Q: What does DFT-HSE06 give for Mn4HgSeTe4 (space group I-4) (remark: not the ground state)?
A: The density ρ is 5.254 g cm⁻³, the average nearest-neighbor distance ⟨d_NN⟩ is 2.689 Å, the unit-cell parameter a is 10.03 Å, the c-axis length is 6.346 Å and the average nearest-neighbor distance at the 4-coordinate Mn site is 2.728 Å.

Q: What does DFT-r2SCAN give for IrGa (space group P63/mmc) (remark: doubtful: two programs disagree under PBEsol)?
A: The density ρ is 13.66 g cm⁻³.

Task: estimate the DFT-r2SCAN result for tetragonal GeNbNi (space group I4/mmm, no. 139).
Answer: density ρ 8.709 g cm⁻³, average nearest-neighbor distance ⟨d_NN⟩ 2.488 Å, unit-cell parameter a 3.634 Å, c-axis length 12.95 Å and shortest Ni nearest-neighbor distance 2.406 Å

Q: What does r²SCAN+D3(BJ) give for triclinic Bi2Hg3I2 (space group P-1, no. 2)?
A: The density ρ is 7.945 g cm⁻³, the average nearest-neighbor distance ⟨d_NN⟩ is 2.848 Å, the unit-cell parameter a is 4.466 Å, the b lattice parameter is 7.098 Å, the c-axis length is 9.123 Å and the average nearest-neighbor distance at the 5-coordinate Bi site is 3.090 Å.

Q: What does DFT-PBEsol give for orthorhombic AlLa2Ni2 (space group Immm, no. 71)?
A: The density ρ is 6.995 g cm⁻³, the average nearest-neighbor distance ⟨d_NN⟩ is 2.701 Å, the unit-cell parameter a is 4.279 Å, the b lattice parameter is 5.471 Å, the c-axis length is 8.562 Å and the average nearest-neighbor distance at the 15-coordinate La site is 3.261 Å.

In experiments on unstrained AlRu (B2, Pm-3m), the density is 7.95 g/cm³.
Task: estimate the DFT-r2SCAN result for CsCl-type AlRu (-3.6% uniaxial strain along [001]).
Answer: density ρ 8.128 g cm⁻³, average nearest-neighbor distance ⟨d_NN⟩ 2.572 Å, shortest bond length from Ru to its first coordination sphere 2.572 Å, maximum first-shell Ru–neighbour separation r_max 2.572 Å and mean lateral strain ε_lat 1.173 %

Task: estimate the DFT-r2SCAN result for CdHg6Te7 (space group R3m).
Answer: density ρ 7.385 g cm⁻³, average nearest-neighbor distance ⟨d_NN⟩ 2.844 Å, unit-cell parameter a 4.650 Å, c-axis length 79.58 Å and average nearest-neighbor distance at the 4-coordinate Cd site 2.841 Å

Task: estimate the DFT-r2SCAN result for tetragonal Na3O8V (space group I-42m, no. 121).
Answer: density ρ 2.993 g cm⁻³, average nearest-neighbor distance ⟨d_NN⟩ 1.716 Å, unit-cell parameter a 6.040 Å, c-axis length 7.541 Å and average distance between Na and its 4 nearest neighbours 2.350 Å